Computed values

Task: estimate the DFT-PBEsol result for a neutral Sn-on-Ge antisite (site 1 of 5) in SnSi4Ge5 (Imm2) (30-atom cell, from the pure elements).
Answer: formation enthalpy 0.3 eV

Task: estimate the PBE+D3(BJ) result for tungsten-site iron in WVS₄ (P6̄m2) (1 out of 4).
Answer: cell length a 3.137 Å, unit-cell edge length c 11.73 Å, average of the 6 shortest interatomic distances from the doping site 2.322 Å and change in average atomic volume -1.518 %

Measurements on GaP (F-43m) find a longitudinal speed of sound of 6.32 km/s (298 K), a transverse speed of sound of 3.75 km/s and a Debye temperature of 456 K (zincblende).
Task: estimate the DFT (LDA) result for zinc-blende GaP (F-43m).
Answer: longitudinal wave velocity of the polycrystalline aggregate 6.176 km/s, speed of sound (shear waves, polycrystal) 3.605 km/s and ΘD (elastic) 439.5 K

Task: estimate the DFT-PBEsol result for the neutral silicon vacancy (site 5 of 7) in ordered Sn₀.₁₂₅Si₀.₈₇₅C (Cm) (32-atom supercell, referenced to the pure elements).
Answer: formation enthalpy 7.4 eV